Calculations on Hf6NZr3 [Cmc2_1, No. 36] with r²SCAN+rVV10 yield an elongation of the equilibrium shape of 1.1, a flatness of the equilibrium shape of 1.01, a mean surface energy of the equilibrium shape of 2.21 J/m², a formation energy of a 5 nm particle of -0.077 eV per atom and a sphericity of the equilibrium shape of 0.97.
Calculations on Ca6Mg2O [Fm-3m, No. 225] with r²SCAN+rVV10 yield an elongation of the equilibrium shape of 1, a flatness of the equilibrium shape of 1, a mean surface energy of the equilibrium shape of 0.672 J/m², a formation energy of a 5 nm particle of -0.551 eV per atom and a sphericity of the equilibrium shape of 0.96.
Calculations on Co3Si7Y3 [Amm2, No. 38] with r²SCAN yield an elongation of the equilibrium shape of 1.09, a flatness of the equilibrium shape of 1.03, a mean surface energy of the equilibrium shape of 1.51 J/m², a formation energy of a 5 nm particle of -0.504 eV per atom and a sphericity of the equilibrium shape of 0.94.
Calculations on Gd3BiO3 [C2/m] with r²SCAN yield an elongation of the equilibrium shape of 1.02, a flatness of the equilibrium shape of 1.15, a share of the equilibrium shape on its main form of face of 42 %, a mean surface energy of the equilibrium shape of 0.77 J/m², a formation energy of a 5 nm particle of -2.836 eV per atom and a sphericity of the equilibrium shape of 0.90.
With r²SCAN+rVV10, we obtain for IrSr3Zn3 [C2/m, No. 12] an elongation of the equilibrium shape of 1.13, a flatness of the equilibrium shape of 1.35, a share of the equilibrium shape on its main form of face of 34 %, a mean surface energy of the equilibrium shape of 0.68 J/m², a formation energy of a 5 nm particle of -0.110 eV per atom and a sphericity of the equilibrium shape of 0.89.
Calculations on SbSe6Te2 [C2/m, No. 12] with r²SCAN+rVV10 yield an elongation of the equilibrium shape of 1.09, a flatness of the equilibrium shape of 1.87, a share of the equilibrium shape on its main form of face of 44 %, a mean surface energy of the equilibrium shape of 0.269 J/m², a formation energy of a 5 nm particle of 0.012 eV per atom and a sphericity of the equilibrium shape of 0.82.
Calculations on Ba3O6Sc2 [I4/mmm, No. 139] with r²SCAN yield an elongation of the equilibrium shape of 1, a flatness of the equilibrium shape of 1.339, a share of the equilibrium shape on its main form of face of 39 %, a mean surface energy of the equilibrium shape of 0.73 J/m², a formation energy of a 5 nm particle of -3.220 eV per atom and a sphericity of the equilibrium shape of 0.87.
Calculations on F7Sb2 [P2_1/m, No. 11] with r²SCAN yield an elongation of the equilibrium shape of 1.04, a flatness of the equilibrium shape of 1.453, a share of the equilibrium shape on its main form of face of 47 %, a mean surface energy of the equilibrium shape of 0.16 J/m², a formation energy of a 5 nm particle of -2.467 eV per atom and a sphericity of the equilibrium shape of 0.87.
Calculations on Li2Mg [C2/m, No. 12] with r²SCAN+rVV10 yield an elongation of the equilibrium shape of 1.01, a flatness of the equilibrium shape of 1.053, a share of the equilibrium shape on its main form of face of 15 %, a mean surface energy of the equilibrium shape of 0.66 J/m², a formation energy of a 5 nm particle of 0.078 eV per atom and a sphericity of the equilibrium shape of 0.96.
With r²SCAN, we obtain for Mg5Sc6Sn [Cmmm, No. 65] an elongation of the equilibrium shape of 1, a flatness of the equilibrium shape of 1.01, a mean surface energy of the equilibrium shape of 1.13 J/m², a formation energy of a 5 nm particle of 0.022 eV per atom and a sphericity of the equilibrium shape of 0.94.
Calculations on N10Sc5Zr4 [C2/m, No. 12] with r²SCAN yield an elongation of the equilibrium shape of 1, a flatness of the equilibrium shape of 1.03, a share of the equilibrium shape on its main form of face of 34 %, a mean surface energy of the equilibrium shape of 1.339 J/m², a formation energy of a 5 nm particle of -1.845 eV per atom and a sphericity of the equilibrium shape of 0.81.
Calculations on Ga5As3Te3 [Pmm2] with r²SCAN+rVV10 yield an elongation of the equilibrium shape of 1.04, a flatness of the equilibrium shape of 1.08, a share of the equilibrium shape on its main form of face of 43 %, a mean surface energy of the equilibrium shape of 0.62 J/m², a formation energy of a 5 nm particle of -0.265 eV per atom and a sphericity of the equilibrium shape of 0.926.
Calculations on Ga7Sr2Zn [P-4m2, No. 115] with r²SCAN+rVV10 yield an elongation of the equilibrium shape of 1.12, a flatness of the equilibrium shape of 1, a mean surface energy of the equilibrium shape of 0.97 J/m², a formation energy of a 5 nm particle of -0.323 eV per atom and a sphericity of the equilibrium shape of 0.95.
With r²SCAN, we obtain for GaO3Si [P-31m, No. 162] an elongation of the equilibrium shape of 1.12, a flatness of the equilibrium shape of 1, a share of the equilibrium shape on its main form of face of 57 %, a mean surface energy of the equilibrium shape of 1.26 J/m², a formation energy of a 5 nm particle of -2.348 eV per atom and a sphericity of the equilibrium shape of 0.95.
Calculations on CaZr2Ir2 [I4/mmm] with r²SCAN yield an elongation of the equilibrium shape of 1, a flatness of the equilibrium shape of 1.2, a share of the equilibrium shape on its main form of face of 23 %, a mean surface energy of the equilibrium shape of 1.525 J/m², a formation energy of a 5 nm particle of -0.508 eV per atom and a sphericity of the equilibrium shape of 0.96.
With r²SCAN+rVV10, we obtain for Ca3Bi2O [Cmcm] an elongation of the equilibrium shape of 1.08, a flatness of the equilibrium shape of 1.13, a share of the equilibrium shape on its main form of face of 26 %, a mean surface energy of the equilibrium shape of 0.72 J/m², a formation energy of a 5 nm particle of -1.543 eV per atom and a sphericity of the equilibrium shape of 0.94.